First-principles data

| Formula | Symmetry | Method | Remark | Orientationally averaged effective hole mass (harmonic average) [m₀] |
|---|---|---|---|---|
| Sn4PtS3Se7 | Cm | SCAN+rVV10 | doubtful: differences from other cells or methods may come from unequal k-meshes, smearings or other settings | 0.630 |